Simulation summary

compound & symmetry & system & method & result \\
\hline
Ag1 As1 O3 & C2/c, No. 15 & - & HSE06 & calculated direct band gap 2.51 eV \\
O5 S1 Ti1 & Pnma, No. 62 & - & r2SCAN & separation between the self-trapped electron level and the bottom of the conduction band 0.87 eV; electron self-trapping energy 0.41 eV; depth of the self-trapped electron level on Ti 0.87 eV \\
O6 Rh2 W1 & P42/mnm, No. 136 & Al interstitial defect (Al_i) & PBEsol & binding energy Eb of one inserted Al atom 1.78 eV; insertion voltage V_ins (one Al atom added) 0.59 V; relaxation volume of one Al interstitial 11.5 Å3; Δμ_tot of the cell upon incorporation of a single Al atom 0.00 μ_B \\
(1 0 2)-oriented Ho1 Pr2 Si2 surface & P4/mbm, No. 127 & - & r2SCAN & surface energy per unit area 1.34 J m⁻² \\
C1 Dy2 N2 O2 & P-3m1, No. 164 & - & r2SCAN+rVV10 & B0 139 GPa \\
ordered Ba0.8Sr0.2HfO3 & R-3m, No. 166 & - & HSE06 & calculated bandgap 5.21 eV \\
(1 0 0)-oriented spinel MgGa2O4 surface & - & - & r2SCAN+rVV10 & electron affinity at the semilocal level 2.73 eV; semi-local DFT ionization potential (IP) 6.81 eV \\
C16 Si15 W1 & I-43m, No. 217 & - & r2SCAN & crystal density 3.91 g/cm³; formation energy ΔEcp relative to the most competing phases 132 meV per atom; crystal binding energy relative to isolated atoms 6.40 eV/atom \\